DFT results

Crystal & Space group & Functional & Remark & Formation energy [eV atom⁻¹] \\
\hline
chalcopyrite As$_2$MgSi & - & r²SCAN & - & -0.42 \\
monoclinic BiSbSe$_2$Te & Cm & r2SCAN+rVV10 & - & -0.28 \\
monoclinic CdSeSnTe$_3$Tl$_2$ & Cm & GGA-PBEsol & - & -0.24 \\
tetragonal ordered Mg$_{0.5}$Zn$_{0.5}$Sr & P4/mmm & GGA-PBEsol & - & -0.10 \\
NbRu & Pmmn & RPA@r2SCAN & doubtful: it includes the strain energy of another functional's geometry & 0.07 \\
monoclinic As$_2$BaMg$_2$Sb$_2$Sr$_3$ & Cm & r2SCAN+SOC & - & -1.20 \\
Fr2Cs2CuBr3 & Cmmm & vdW-DF2 & - & -1.53 \\
triclinic Ge$_2$PdS$_4$SeTe & P1 & r2SCAN+D3(BJ) & - & -0.30 \\
tetragonal Al$_4$FeMn$_3$ & P4/mmm & SCAN & doubtful: it includes the strain energy of another functional's geometry & -0.34 \\
ZnGa2S4 & C2/m & rVV10 & - & -0.77 \\
Ta2Ru & I4/mmm & BEEF-vdW & - & -0.30 \\
Cu3PS4 & P-43m & r2SCAN-L & - & -0.31 \\